First-principles data

1. tetragonal Cu2AuTaTe4 [P-42m, no. 111]: r2SCANh calculated min. direct gap 2.16 eV, density 7.54 g/cm^3, energy relative to competing phases -6 meV/atom
2. rhombohedral NdNiAl4Ge2 [R-3m, no. 166]: r²SCAN elastic shear modulus 62 GPa, Young's modulus E 151 GPa
3. monoclinic Na2Pd5Se6 [P2_1/c, no. 14], temperature: 300: Boltzmann equation in PET-MAD, on a structure that the potential relaxed and DFT didn't average κL at 300 K (MLIP, BTE) 0.63 W/m-K, lattice thermal conductivity along the most conductive direction at 300 K from the Boltzmann transport equation with a machine-learned potential 0.67 W/m-K, phonon thermal conductivity κph in the direction where it is lowest, from the Boltzmann equation with an ML potential at 300 K 0.61 W/m-K, anisotropy factor κ_lat(max)/κ_lat(min) at T = 300 K from the BTE with MLIP force constants 1.11, isotropic average of κl at 300 K in the absence of isotopic disorder (MLFF-based Boltzmann transport calculation) 0.64 W/m-K, phonon ⟨Γ/ω⟩ at 300 K (MLIP, BTE) 7.03 %
4. tetragonal DyCuAl3 [I4mm, no. 107]: GGA-PBEsol (remark: 4f moments left out) magnetic moment 0.00 Bohr magnetons per atom
5. orthorhombic Ba3Cu2O6 [Cmmm, no. 65]: HSE06+D3 calculated band gap Eg 1.89 eV
6. monoclinic Li2ScZrSb8O15N [C2, no. 5], gap: HSE06, wavelength: 589, thickness: 500: r2SCAN+rVV10 calculated Kane energy at the minimum direct band gap 0.20 eV
7. monoclinic Sr3SnI2 [C2/m, no. 12], temperature: 900, bands: hse06, carriers: electrons, doping: 19: strained cells' levels (r2SCAN, without spin-orbit coupling) conduction-band deformation potential 2.9 eV
8. cubic nitrogen trifluoride [I-43d, no. 220], (332) facet: r2SCAN+rVV10 surface energy σ 0.07 J/m²